Computed values

The reaction GeH3SiH3(g) → GeH2SiH3* + H* (dissociative adsorption) at the two atoms of one dimer (bare Si and bare Si) on otherwise Cl-covered Si(001)-2×1 (2.36 nm² cell) was studied in transition-state theory on HSE06-D3(BJ)//r2SCAN+rVV10 (remark: r2SCAN+rVV10 missed its lab check on barriers), where its log10 of the gas-surface reaction rate per available site (s⁻¹) at a reactant partial pressure of 1 Torr and 800 °C equals 4.3, its log10 of the gas-surface reaction rate per available site (s⁻¹) at a reactant partial pressure of 1 Torr and 1000 °C equals 3.9, its log10(k_f/s⁻¹) at 400 °C starting from the adsorbed pre-reaction complex equals 10.4, its log10(k_f/s⁻¹) at 600 °C starting from the adsorbed pre-reaction complex equals 10.8, its log10(k_f/s⁻¹) at 800 °C starting from the adsorbed pre-reaction complex equals 11.1 and its log10(k_f/s⁻¹) at 1000 °C starting from the adsorbed pre-reaction complex equals 11.3. Within transition-state theory on RPBE//r2SCAN+rVV10, the reaction O-Ti(C5H5)(NMe2)2* + NH3 → O-Ti(C5H5)(NH2)(NMe2)* + HNMe2 (co-reactant's ligand exchange; following O-H* + TiCp(NMe2)3 → O-Ti(C5H5)(NMe2)2* + HNMe2; the grafted Ti is bonded to one O of the surface) on low-cristobalite SiO2(101) carrying 4.9 single (Q³) SiOH groups per 100 Å² (simulation cell of area 1.63 nm²) (remark: r2SCAN+rVV10 missed its lab check on barriers; a higher saddle may lie on the way) is found to have a log10 of the gas-surface reaction rate per available site (s⁻¹) at a reactant partial pressure of 1 Torr and 100 °C of -13.9, a log10 of the gas-surface reaction rate per available site (s⁻¹) at a reactant partial pressure of 1 Torr and 200 °C of -10.7, a log10 of the gas-surface reaction rate per available site (s⁻¹) at a reactant partial pressure of 1 Torr and 300 °C of -8.6, a log10 of the gas-surface reaction rate per available site (s⁻¹) at a reactant partial pressure of 1 Torr and 400 °C of -7.1, a log10(k_f/s⁻¹) at 100 °C starting from the adsorbed pre-reaction complex of -7.2 and a log10(k_f/s⁻¹) at 200 °C starting from the adsorbed pre-reaction complex of -3.3. The etch step (*Ge)3GeBr + HF(g) → (*Ge)2GeBrF + *GeH (HF breaking the Ge-Ge back bond) on Ge(111) capped by a monolayer of H, one on each topmost Ge (cell area 1.25 nm²) was studied in transition-state theory on rev-vdW-DF2//r2SCAN+rVV10 (remark: r2SCAN+rVV10 missed its lab check on barriers), where its base-10 logarithm of the forward rate per unoccupied site in s⁻¹, from the gas at 1 Torr, 25 °C equals -27.6, its base-10 logarithm of the forward rate per unoccupied site in s⁻¹, from the gas at 1 Torr, 250 °C equals -14.5, its base-10 logarithm of the forward rate per unoccupied site in s⁻¹, from the gas at 1 Torr, 600 °C equals -7.3, its log10 of the rate coefficient in s⁻¹ for crossing the activation barrier from the adsorbed state, 25 °C equals -22.3 and its log10 of the rate coefficient in s⁻¹ for crossing the activation barrier from the adsorbed state, 250 °C equals -7.6. Within transition-state theory on rev-vdW-DF2//r2SCAN+rVV10, the reaction Co(CO)3(NO) → Co(CO)2(NO)* + CO (neutral ligand's displacement) on β-Si3N4(0001) terminated with 6.0 NH2 and 6.0 NH groups per nm² (surface supercell of 1.50 nm²) (remark: not checked against measurements; a higher saddle may lie on the way) is found to have a log10 of the rate in s⁻¹ per unoccupied site for gas-phase reactant at 1 Torr crossing the barrier at 100 °C of -9.5, a log10 of the rate in s⁻¹ per unoccupied site for gas-phase reactant at 1 Torr crossing the barrier at 200 °C of -7.3, a log10 of the rate in s⁻¹ per unoccupied site for gas-phase reactant at 1 Torr crossing the barrier at 300 °C of -5.8, a log10 of the rate in s⁻¹ per unoccupied site for gas-phase reactant at 1 Torr crossing the barrier at 400 °C of -4.7, a lg(k/s⁻¹), adsorbed state → TS, at 100 °C of -1.3 and a lg(k/s⁻¹), adsorbed state → TS, at 200 °C of 1.6.